DFT results

According to HSEsol, the (1 0 1) surface plane of NbW$_{4}$Mo$_{5}$ (space group P4/mmm) (film thickness 9.3 Å) has a computed band gap of 0.00 eV.
According to PBE0, Ca5MgS6 (space group C2/m) has a computed band gap of 4.25 eV.
At the HISS level, the (1 0 0) surface plane of PdFeOTe (space group P4/nmm) (film thickness 5.8 Å) shows a computed band gap of 0.00 eV.
At the DD-r²SCANH level, Ba$_{3}$Ti$_{2}$MnO$_{9}$ (space group P-3m1) shows a computed band gap of 2.86 eV.
According to PBEsol, the (11-20) surface plane of VMo$_{3}$Ga$_{2}$C$_{2}$ (space group P3m1) (film thickness 4.5 Å) has a computed band gap of 0.00 eV.
According to PBEsol, CuAgSn$_{8}$ (space group C222) has a computed band gap of 0.00 eV.
According to HSE06, the (11-20) surface plane of Sr$_{2}$AgO$_{2}$Br (space group R-3m) (film thickness 8.0 Å) has a computed band gap of 3.39 eV.
According to HSE06, ordered Cs$_{1.5}$Rb$_{0.5}$TlCl$_{5}$ (space group Pmm2) has a computed band gap of 3.55 eV.
At the HISS level, the (11-20) surface plane of Co$_{5}$Cu (space group P-6m2) (film thickness 3.7 Å) shows a computed band gap of 0.00 eV.
According to PBEsol, the (1 0 0) surface plane of TaNb$_{2}$Mo$_{3}$ (space group Pmma) (film thickness 9.1 Å) has a computed band gap of 0.00 eV.
At the r²SCAN+rVV10 level, AgCrO3F (space group C2/m) shows a computed band gap of 1.55 eV.
At the HSE06 level, the (1 1 0) surface plane of IrCoGe$_{2}$ (space group Fm-3m) (film thickness 6.3 Å) shows a computed band gap of 0.00 eV.
At the r²SCAN+rVV10 level, the (1 1 0) surface plane of GaNbO$_{4}$ (space group I4$_{1}$md) (film thickness 4.6 Å) shows a computed band gap of 3.95 eV.
According to HSE06, CsAgBr$_{2}$ (space group P4/nmm) has a computed band gap of 3.00 eV.
At the HSE06 level, GaB$_{2}$P$_{3}$ (space group Imm2) shows a computed band gap of 1.16 eV.
At the HSE06 level, the (110) surface of Pd7In3 (space group C2/m) (7.8 Å film) shows a computed band gap of 0.00 eV.
According to PBEsol, the (101) surface of VIr3In2 (space group P4/mmm) (5.6 Å film) has a computed band gap of 0.00 eV.
At the HSE06 level, FeCr$_{2}$S$_{4}$ (space group C2/m) shows a computed band gap of 0.00 eV.
According to PBEsol, the (1 0 0) surface plane of ZnO (space group Pnma) (film thickness 19.8 Å) has a computed band gap of 0.87 eV. Experimentally, bulk ZnO (P63mc) has a band gap of 3.2 eV (bulk).
At the TM level, the (0 1 0) surface plane of TeO$_{2}$ (space group Fdd2) (film thickness 10.6 Å) (remark: doubtful: the result may have an error that comes from the set-up or the analysis) shows a computed band gap of 2.81 eV. In the lab, bulk TeO2 (amorphous) shows an optical gap of 3.79 eV (bulk glass).
According to HSE06, the (11-20) surface plane of Ca$_{2}$Ni$_{3}$CuSi$_{2}$ (space group P3m1) (film thickness 7.9 Å) has a computed band gap of 0.00 eV.
According to HSE06, WAl$_{2}$ (space group Fmmm) has a computed band gap of 0.00 eV.
According to MS-B86bl, Y4Co4InGa (space group C2) has a computed band gap of 0.00 eV.
According to HISS, Sn3Se4 (space group C2/m) has a computed band gap of 0.00 eV.